Simulation summary

triclinic Tl3PS4 (P-1, No. 2)
functional: DFT-r2SCAN
formation enthalpy: -0.5 eV/atom